1. initially bare Si(100), with buckled dimers (p(2×2)), after adding 10.2 Cl per nm², one impact of a neutral 25 eV Kr atom, incident along the normal, aimed at a point 0.1 Å from the highest Si atom, on a line that passes 1.85 Å from Cl 1.0 Å above the top and 0.10 Å from Si at the top, slab at 0 K, at the moment of the greatest force on the projectile: RPBE on r2SCAN geometries (remark: not checked against measurements; one trajectory, not a mean) potential energy referenced to the undisturbed surface and a distant projectile 12.43 eV
2. amorphous Ga-Zn-O with Ga:Zn = 2:1, Zn atom (bonded to 4 O; 3.82 Å from the defect) at interstitial H (charge -1; as a hydroxyl; nearest metals Ga at 2.3 Å, Zn at 2.4 Å, Ga at 2.5 Å, Ga at 2.5 Å and Zn at 2.7 Å): HSE06 on r2SCAN geometries (remark: such values missed their lab check; a learned potential made the glass; metals trap two of the electrons; includes a lasting rearrangement of the glass) C_Q(⁶⁷Zn) -5.0 MHz
3. amorphous oxide with a metal composition of In:Ga:Zn = 2:1:3, Zn atom (bonded to 4 O; 3.21 Å from the defect) at an O vacancy holding one H (charge -1; as H on metal; the missing O was bonded to 2 In, 1 Ga and 1 Zn; nearest metals In at 1.8 Å, In at 2.2 Å, Ga at 2.4 Å, Zn at 2.8 Å and Zn at 3.4 Å): r²SCAN (remark: such values missed their lab check; a learned potential made the glass; it may ionize in a larger cell; metals trap two of the electrons, and in HSE06 such forms are almost never as stable as charge +1; includes a lasting rearrangement of the glass) C_Q(⁶⁷Zn) 24.6 MHz, electric field gradient asymmetry parameter 0.72
4. Ge4SeS3 in P-1, interstitial Au, an ordered alloy: G₀W₀@r2SCAN + r2SCAN+rVV10 relaxation energies (remark: a lower state may be missing; spin-orbit coupling matters here, and is left out; less sure for a partly filled d or f shell; not converged with the cell's size; not checked against measurements) transition level ε(-/+) measured from the VBM 1.16 eV
5. the second intermediate in the aqueous cleavage of the Ge-Ge bond of Ge(OH)3-GeH3 (a cluster model of germanium) by F⁻ with NH4⁺, 3 further explicit waters, etchant at 1 mol/L, its parts already together, associative path; at this point: with the bond broken and a new group on the center: B3LYP-D4/C-PCM r(Ge–Ge_leaving) 4.277 angstrom, new Ge–F bond length 1.759 angstrom, angle between the newly formed bond and the leaving-group bond 141 deg
6. clean GaN(000-1)-2×2 with Ga adatoms, neutral Sb atom on N's site, 1.05 nm² cell: r2SCAN+rVV10 mean length of the Sb atom's bonds to the host (in the top atomic layer (a site that bears an adatom)) 2.72 Å, mean host–Sb bond length for substitutional Sb at a threefold site in the top atomic layer 2.62 angstrom, average bond distance ⟨r⟩ to the surrounding host atoms for Sb in the third atomic plane 2.47 angstrom, mean length of the Sb atom's bonds to the host in the fifth atomic layer 2.38 angstrom
7. clean tantalum (110) surface, reaction Et* + H* → C2H6 (ligand's removal by adsorbed hydrogen; following C2H6 → Et* + H*), surface cell area 1.23 nm²: r2SCAN+rVV10 R(H-C) in the transition-state geometry, new bond 1.32 angstrom, length of the shortest of 3 scissile H–Ta bonds in the TS geometry 2.08 angstrom, length of the longest of 3 scissile H–Ta bonds in the TS geometry 3.64 angstrom, length of the shortest of 4 scissile C–Ta bonds in the TS geometry 2.43 angstrom, length of the longest of 4 scissile C–Ta bonds in the TS geometry 3.54 angstrom, lower bound on the TS imaginary frequency 666 cm^-1
8. cobalt (Co) in P63/mmc, ledge along [-12-10] on the (10-10)-oriented surface, monolayer-high step on the unreconstructed (20-21) vicinal surface, 7.9 Å wide terraces with closely spaced top two planes, edge termination second lowest in PBEsol energy, with 6-fold coordinated Co as its least coordinated atom: GGA-PBEsol (remark: the same calculation in r2SCAN+rVV10 missed its lab check) formation energy per step-edge period 690 meV, step formation energy β per unit length 281.0 meV/Å
9. monoclinic ZrO2 in P21/c, Cl on O's site next to Y on Zr's site, charge +1, spin 1/2, on the O site with 3 Zr at a mean 2.09 Å, about C1 symmetry, nucleus: Zr with 6 O at 2.02 to 2.30 Å and 1 Cl at 2.47 Å, 2.3 Å from the atom with the most spin: DD-PBE0 on HSE06 geometries (remark: this charge is never the stable one) quadrupolar coupling constant of ⁹¹Zr 52.3 MHz, Voronoi spin population of the atom -0.008 electrons
10. B diffusion into the Si-terminated PtSi(011) surface, b < a < c setting, 1.3 B/nm², from the most stable surface site to the most stable site within 2.37 Å of the surface: r2SCAN+rVV10 on rescaled rev-vdW-DF2 geometries (remark: not checked against measurements; metastable, as a structure with a displaced host atom lies lower; a lower route may have been missed; a lower minimum on the outer side makes the barrier from there higher; the saddle leads to a state with a displaced host atom) overall electronic energy barrier (w/o ZPVE) 1.52 eV
11. monoclinic hafnium oxide, Ca–C complex (CaHf–CO), charge 0, spin 1, on the O site with 3 Hf at a mean 2.08 Å, about C1 symmetry, nucleus: O with 3 Hf at 2.02 to 2.10 Å, 2.67 Å from the atom with the most spin: HSE ¹⁷O Fermi contact term -11.1 MHz, anisotropic part b of the ¹⁷O hyperfine interaction (A∥ = a_iso + 2b) -3.98 MHz, Voronoi spin population of the atom 0.052 electrons, s-orbital spin population in the atom's PAW sphere 0.003 electrons, l = 1 component of the spin population in the atom's PAW sphere 0.036 electrons
12. tantalum segregated at the Cu(111)∥Ti(0001) coincidence interface, solute replacing Cu at its most open site, area per solute 0.66 nm², 4:3 surface unit-cell matching, misorientation 30°, Ti ε = -0.6% / -0.6%: r²SCAN (remark: not checked against measurements; an idealized interface, with no sites tried inside the Ti) segregation energy relative to a substitutional site in bulk Cu (negative = favorable segregation) -0.41 eV